DFT results

We ran a study of an altermagnet's splitting in HSE06 (with r2SCAN+U's k-mesh correction) on monoclinic CrICl in C2/c, #15 and found that its HSE06 mean altermagnetic band splitting is 0.025 eV.
We ran a study of an altermagnet's splitting in HSE06 (with r2SCAN+U+rVV10's k-mesh correction) on MnSnCl4 in Fdd2 and found that its HSE06 mean altermagnetic band splitting is 0.030 eV.
We ran a test of r2SCAN+U's magnetic order (no splitting calculated) on orthorhombic TlMn2F5 (thallium manganese fluoride) in Cmmm, #65 and found that its HSE06 mean altermagnetic band splitting is 0.000 eV.
When MgCoMnF6 in P42nm is calculated with a study of an altermagnet's splitting in HSE06 (with r2SCAN+U's k-mesh correction), the HSE06 mean altermagnetic band splitting is 0.043 eV.
When rhombohedral NaMnCl3 (sodium manganese trichloride) in R-3, #148 is calculated with a test of r2SCAN+U's magnetic order (no splitting calculated), the HSE06 mean altermagnetic band splitting is 0.000 eV.
We ran a study of an altermagnet's splitting in HSE06 (with r2SCAN+U+rVV10's k-mesh correction) on monoclinic VBr3 (vanadium(III) bromide) in C2/c, #15 (remark: from a coarse k-mesh) and found that its HSE06 mean altermagnetic band splitting is 0.034 eV.
When CsMoBr3 in I4/mcm is calculated with a test of r2SCAN+U+rVV10's magnetic order (no splitting calculated), the HSE06 mean altermagnetic band splitting is 0.000 eV.
When orthorhombic La2AuRuO6 (lanthanum gold ruthenium oxide) in Pnnm, #58 is calculated with a test of r2SCAN's magnetic order (no splitting calculated), the HSE06 mean altermagnetic band splitting is 0.000 eV.
We ran a test of r2SCAN's magnetic order (no splitting calculated) on monoclinic SrGeRuO5 in C2/c, #15 and found that its HSE06 mean altermagnetic band splitting is 0.000 eV.
When tetragonal Li3NiO3 (lithium nickel oxide) in P42/mnm, #136 is calculated with a study of an altermagnet's splitting in HSE06 (with r2SCAN's k-mesh correction) (remark: from a coarse k-mesh), the HSE06 mean altermagnetic band splitting is 0.012 eV.
We ran a test of r2SCAN+U's magnetic order (no splitting calculated) on Na3NiCoMnO6 in Cm and found that its HSE06 mean altermagnetic band splitting is 0.000 eV.
We ran a test of r2SCAN+U's magnetic order (no splitting calculated) on orthorhombic Li3MnFe2F12 (lithium manganese iron fluoride) in P21212, #18 and found that its HSE06 mean altermagnetic band splitting is 0.000 eV.
We ran hybrid DFT (HSE06) on orthorhombic Mn3Fe2O2F8 in Pbcn, #60 and found that its HSE06 mean altermagnetic band splitting is 0.000 eV.
We ran a study of an altermagnet's splitting in HSE06 (with r2SCAN's k-mesh correction) on rhombohedral LiRuO3 (lithium ruthenium oxide) in R3c, #161 (remark: from a coarse k-mesh) and found that its HSE06 mean altermagnetic band splitting is 0.083 eV.
When KTiCl3 in C2/m is calculated with a test of r2SCAN+U+rVV10's magnetic order (no splitting calculated), the HSE06 mean altermagnetic band splitting is 0.000 eV.
When monoclinic KCr(SeO4)2 in C2/m, #12 is calculated with a test of r2SCAN's magnetic order (no splitting calculated), the HSE06 mean altermagnetic band splitting is 0.000 eV.
When tetragonal Ba2Fe2O5 (dibarium ferrite) in I-42m, #121 is calculated with a study of an altermagnet's splitting in HSE06 (with r2SCAN+rVV10's k-mesh correction) (remark: from a coarse k-mesh), the HSE06 mean altermagnetic band splitting is 0.090 eV.
When FeSiO3 in C2/c is calculated with a test of r2SCAN+U's magnetic order (no splitting calculated), the HSE06 mean altermagnetic band splitting is 0.000 eV.
When monoclinic BaMoO3 (barium molybdenum oxide) in C2/c, #15 is calculated with a test of r2SCAN+U's magnetic order (no splitting calculated), the HSE06 mean altermagnetic band splitting is 0.000 eV.
When spinel cobalt orthogermanate is calculated with a test of r2SCAN's magnetic order (no splitting calculated), the HSE06 mean altermagnetic band splitting is 0.000 eV.
When Fe2GeSe5 in C2 is calculated with a study of an altermagnet's splitting in HSE06 (with r2SCAN's k-mesh correction) (remark: from a coarse k-mesh), the HSE06 mean altermagnetic band splitting is 0.079 eV.
We ran a test of r2SCAN+U's magnetic order (no splitting calculated) on monoclinic CuNi2O3 (copper nickel oxide) in C2/c, #15 and found that its HSE06 mean altermagnetic band splitting is 0.000 eV.
We ran a study of an altermagnet's splitting in HSE06 (with r2SCAN's k-mesh correction) on monoclinic Ba3MgMn2O6 (barium magnesium manganese oxide) in C2, #5 (remark: from a coarse k-mesh) and found that its HSE06 mean altermagnetic band splitting is 0.036 eV.
We ran a study of an altermagnet's splitting in HSE06 (with r2SCAN+U's k-mesh correction) on orthorhombic CoF3 (cobalt trifluoride) in Pnma, #62 and found that its HSE06 mean altermagnetic band splitting is 0.012 eV.